{"compound": "Al4PAsSb2", "space_group": "No. 8", "system": "(010) surface plane, 10.4-Å-thick slab", "method": "PBEsol", "surface energy γ [J m⁻²]": 0.68}
{"compound": "Ga3NAsSb", "space_group": "Imm2", "method": "SevenNet-0 (machine-learned potential)", "cell volume per atom [Å^3/atom]": 20.9}
{"compound": "δ-Ni5Ga3", "method": "HSE06", "near-Fermi-level density of states (DOS, window half-width ≈ 0.4 eV) [states/eV per atom]": 0.312}
{"compound": "Rb2TcBr2I4", "space_group": "No. 12", "system": "(001) surface plane, 6.3-Å-thick slab", "method": "r2SCAN+SOC", "remark": "doubtful: it includes the strain energy of another functional's geometry", "surface energy γ [J m⁻²]": 0.08}
{"compound": "La2FeAlO6", "space_group": "No. 87", "system": "(100) surface plane, 10.8-Å-thick slab", "method": "r2SCAN+rVV10", "remark": "not the ground state; doubtful: the result may have an error that comes from the set-up or the analysis", "largest atomic spin magnetic moment [μ_B]": 4.013}
{"compound": "VMoRu", "space_group": "No. 129", "system": "(100) surface plane, 7.5-Å-thick slab", "method": "HSEsol", "near-Fermi-level density of states (DOS, window half-width ≈ 0.2 eV) [states/eV per atom]": 0.623}
{"compound": "Ti5Pd", "space_group": "No. 123", "system": "(110) surface plane, 6.1-Å-thick slab", "method": "HSE12s", "work function φ [eV]": 3.97}
{"compound": "Ir2B3", "space_group": "P63/mmc", "system": "(10-10) surface, 10.7 Å film", "method": "r²SCAN", "near-Fermi-level density of states (DOS, window half-width ≈ 0.2 eV) [states/eV per atom]": 0.236}